{"compound": "Al6SbP2As3", "space_group": "P31m, trigonal", "method": "SCAN", "remark": "doubtful: it includes the strain energy of another functional's geometry", "alloy formation enthalpy from the P3m1 parent compounds Al2PAs and Al2SbAs [meV atom⁻¹]": -4.116}